{"compound": "NiMgY2O6", "space_group": "R-3, rhombohedral", "method": "r2SCAN+U", "stiffness coefficient c11 [GPa]": 298, "stiffness coefficient c12 [GPa]": 123, "stiffness coefficient c13 [GPa]": 87.8, "stiffness coefficient c33 [GPa]": 283, "stiffness coefficient c44 [GPa]": 64.1, "stiffness coefficient c14 [GPa]": -23.3}
{"compound": "CoNiCa2Si4O12", "space_group": "C2, monoclinic", "method": "r2SCAN+U", "stiffness coefficient c46 [GPa]": 0.7}
{"compound": "Ca10Ge6F", "space_group": "I-42m, tetragonal", "method": "DFT-r2SCAN", "stiffness coefficient c11 [GPa]": 86.6, "stiffness coefficient c12 [GPa]": 15.2, "stiffness coefficient c13 [GPa]": 35.6, "stiffness coefficient c33 [GPa]": 54.8, "stiffness coefficient c44 [GPa]": 29.8, "stiffness coefficient c66 [GPa]": 38.6}
{"compound": "scheelite-type MoCaO4", "method": "DFT-r2SCAN", "stiffness coefficient c16 [GPa]": -14.9}
{"compound": "Sc5TaCo6", "space_group": "Immm", "method": "DFT-r2SCAN", "stiffness coefficient c11 [GPa]": 223, "stiffness coefficient c12 [GPa]": 64.2, "stiffness coefficient c13 [GPa]": 75.7, "stiffness coefficient c22 [GPa]": 230, "stiffness coefficient c23 [GPa]": 67.3, "stiffness coefficient c33 [GPa]": 216}
{"compound": "Zr3NiPdPtAl3", "space_group": "P-6", "method": "DFT-r2SCAN", "stiffness coefficient c11 [GPa]": 248, "stiffness coefficient c12 [GPa]": 88.5, "stiffness coefficient c13 [GPa]": 127, "stiffness coefficient c33 [GPa]": 205, "stiffness coefficient c44 [GPa]": 94.7}
{"compound": "AlPt3Si5", "space_group": "C2/c, monoclinic", "method": "DFT-r2SCAN", "stiffness coefficient c46 [GPa]": -0.1}
{"compound": "AgTeS2O8", "space_group": "C2/m", "method": "r2SCAN+rVV10", "stiffness coefficient c44 [GPa]": 19.5, "stiffness coefficient c55 [GPa]": 10.5, "stiffness coefficient c66 [GPa]": 13.5, "stiffness coefficient c15 [GPa]": 6.9, "stiffness coefficient c25 [GPa]": 7.2, "stiffness coefficient c35 [GPa]": -0.2}